DFT results

According to HSE06, the Mn$_{\mathrm{Al}}$ defect in alpha-Al$_{2}$O$_{3}$ (charge 0, spin 2, about C1 symmetry, nucleus: Mn with 6 O at 1.88 to 2.08 Å, part of the defect and with the most spin) (remark: transition-metal guests' couplings missed their lab check; the orbital term is left out, and may be large) has a principal value of A(⁵⁵Mn) with the smallest absolute value of -104 MHz, a ⁵⁵Mn A-tensor principal component (middle by magnitude) of -115 MHz, a strongest principal component of the manganese-55 hyperfine interaction of -213 MHz and a core contribution to the isotropic hyperfine coupling A$_{iso}$(⁵⁵Mn) of -240 MHz.